DFT results

Formula & Case & Theory & Remark & Stable charge state at the a-HfO2 VBM [e] & Equilibrium charge state at E_F = E_C in a-HfO2 [e] \\
\hline
V_O with 2 added F near the a-HfO2/a-SiO2 interface & depth in a-HfO2 = 2.0 Å, relative to interface 1 & TASK & one site in one model; shallow levels aren't counted & 2 & 0.00 \\
an O vacancy near the interface of amorphous HfO2 on amorphous Al2O3 & 4.1 Å into the amorphous Al2O3 from interface 1, at a site bonded to 3 Al & r2SCAN & one site in one model; shallow levels aren't counted; a nearby site is lower; a lower state of another sort isn't counted; a lower structure may be missing & 2 & 0.00 \\